Computed values

Compound; Symmetry; Case; Functional; Calculated bandgap energy [eV]; measured
Na2Te; Fm-3m; -1.6% biaxial strain in the (001) plane; PBE0@PBE; 3.57; -
potassium calcium trifluoride fluoroperovskite; Pm-3m; -; hybrid DFT (HSE06); 8.40; KCaF3 (Pnma): band gap 10.86 eV